BaSrPt in F-43m, #216, (110) facet, 21.0 Å film by GGA-PBEsol -> surface energy 0.49 J/m²
MnAl2Ge in Cmcm, #63, (001) facet, 11.8 Å film by HSE (remark: doubtful: it includes the strain energy of another functional's geometry) -> surface energy 1.44 J/m²
CrIrNi in P21/m, (010) surface, 10.4 Å film by vdW-DF-cx (remark: doubtful: it includes the strain energy of another functional's geometry) -> surface energy 3.15 J/m²
vanadium monosulfide in Pnma, #62, (010) facet, 9.5 Å film by GGA-PBEsol -> surface energy 1.34 J/m²
MnFeSi2 in P21, #4, (100) facet, 8.9 Å film by GGA-PBEsol -> surface energy 2.53 J/m²
Au2Al in Fm-3m, #225, (110) facet, 4.2 Å film by rev-vdW-DF2 (remark: doubtful: it includes the strain energy of another functional's geometry) -> surface energy 1.00 J/m²
Mg3Ga in Pm-3m, (111) surface, 12.4 Å film by r²SCAN -> surface energy 0.60 J/m²
PrCu2Si2 in I4/mmm, (100) surface, 4.0 Å film by r²SCAN -> surface energy 1.49 J/m²
Cs2SnCl4Br2 in I4/mmm, #139, (100) facet, 3.8 Å film by HSE -> surface energy 0.10 J/m²
HfNb2TiO8 in Cmm2, (010) surface, 10.1 Å film by HSE (remark: doubtful: it includes the strain energy of another functional's geometry) -> surface energy 0.74 J/m²
Zr4Ag in I4/mmm, #139, (001) facet, 10.6 Å film by rev-vdW-DF2 (remark: doubtful: it includes the strain energy of another functional's geometry) -> surface energy 1.59 J/m²
wolframite-type FeMoO4 in P2/c, (001) surface, 4.9 Å film by r²SCAN -> surface energy 0.77 J/m²
Ag2HgGeS3Te in Cm, (010) surface, 12.0 Å film by HSE -> surface energy 0.21 J/m²
Ba3RuN3 in P63/m, #176, (0001) facet, 8.2 Å film by LDA (remark: doubtful: it includes the strain energy of another functional's geometry) -> surface energy 0.80 J/m²
La2Rh2Pd in P4/mbm, (100) surface, 7.4 Å film by GGA-PBEsol -> surface energy 1.30 J/m²
Rh5In6 in Immm, #71, (001) facet, 13.6 Å film by HSE (remark: doubtful: it includes the strain energy of another functional's geometry) -> surface energy 1.16 J/m²
magnesium cyanamide in P63/mmc, #194, (11-20) facet, 6.5 Å film by GGA-PBEsol -> surface energy 0.73 J/m²
Sr2P in R-3m, #166, (11-20) facet, 11.1 Å film by vdW-DF (remark: doubtful: it includes the strain energy of another functional's geometry) -> surface energy 0.65 J/m²
PtIn4 in P4/nbm, #125, (101) facet, 8.5 Å film by HSE (remark: doubtful: it includes the strain energy of another functional's geometry) -> surface energy 0.64 J/m²
HfTaSi in P4/nmm, #129, (100) facet, 11.3 Å film by r²SCAN+SOC -> surface energy 2.61 J/m²
Pd6Ag2B in Fm-3m, #225, (111) facet, 4.6 Å film by GGA-PBEsol -> surface energy 1.46 J/m²
Ta11Ru in Immm, #71, (001) facet, 20.6 Å film by r²SCAN+SOC (remark: doubtful: it includes the strain energy of another functional's geometry) -> surface energy 2.74 J/m²
Hf2CrN3 in I4/mmm, (001) surface, 13.1 Å film by PET-OMat-S (machine-learned potential) -> surface energy 0.80 J/m²
BaCoSi2 in Pmmn, (100) surface, 5.8 Å film by GGA-PBEsol -> surface energy 1.19 J/m²